First-principles data

Li3Ag3Sb2O8 in R3
functional: r2SCAN meta-GGA
ΔH_f: -1.21 eV per atom

Ti3Ag5 in Amm2
functional: optB88-vdW
ΔH_f: 0.10 eV per atom

Hf2N2S in P63/mmc
functional: PET-MAD-S 1.6 (machine-learned potential)
ΔH_f: -2.03 eV per atom

AgCuO2 in C2/m
functional: MACE-MPA-0 (machine-learned potential)
remark: doubtful: it relaxed to a cell whose proportions differ from the given one's by over 8%
ΔH_f: -0.49 eV per atom

Ba2HfTaO6 in Fm-3m
functional: DFT-LDA
ΔH_f: -3.55 eV per atom

BaMnPF in P4/nmm
functional: r2SCAN+rVV10
ΔH_f: -2.15 eV per atom

manganese diantimonide in I4/mcm
functional: MACE-MPA-0 (machine-learned potential)
ΔH_f: 0.06 eV per atom

YAuAg in Cmcm
functional: r2SCAN+rVV10
ΔH_f: -0.66 eV per atom

BaGa2Se2Te2 in Cccm
functional: vdW-DF3-opt1
ΔH_f: -0.95 eV per atom

Be2Zn2S3Se in Pm
functional: r2SCAN meta-GGA
ΔH_f: -1.01 eV per atom

Mg2HgZnSe4 in P-4m2
functional: BEEF-vdW
ΔH_f: -0.83 eV per atom

Rb3GaF6 in P-1
functional: MS0
remark: doubtful: it includes the strain energy of another functional's geometry
ΔH_f: -2.84 eV per atom

Sr6S5Te in C2/m
functional: GGA-PBEsol
ΔH_f: -2.10 eV per atom

Fr2AsOClF4 in I4mm
functional: optB86b-vdW
remark: doubtful: it includes the strain energy of another functional's geometry
ΔH_f: -2.18 eV per atom

Be5Zr in P6/mmm
functional: HSE06 hybrid DFT
ΔH_f: -0.27 eV per atom

ZnWO4 in I41/a
functional: vdW-DF-cx
ΔH_f: -2.12 eV per atom
measured: ZnWO4 (monoclinic, P2/c): formation enthalpy -1230.9 kJ/mol (298 K)